Within r2SCAN meta-GGA, an In atom (neighbours O at 2.02, 2.07, 2.08 and 2.10 Å; nearest metal Zn at 3.20 Å; 4.49 Å from the defect) at an O vacancy holding one H (charge 0; as H on metal; the missing O was bonded to 1 In and 2 Zn; nearest metals Zn at 1.3 Å, Zn at 2.1 Å, In at 2.1 Å, Ga at 3.1 Å and Zn at 3.7 Å) in a-InGaZnO4 at a low density of 5.53 g/cm³ (remark: not checked against measurements; a learned potential made the glass; it may ionize in a larger cell; this method's Ga and In couplings were 30 to 70% too small in two measured radicals; the isotropic part lacks core polarization; this form is never the stable one in HSE06) is found to have a ¹¹⁵In isotropic hyperfine coupling constant of 152 MHz, a principal hyperfine parameter A_ii of ¹¹⁵In (smallest in magnitude) of 150 MHz, a ¹¹⁵In A-tensor principal value (middle by absolute value) of 151 MHz and a ¹¹⁵In hyperfine interaction along the principal axis of strongest coupling of 155 MHz.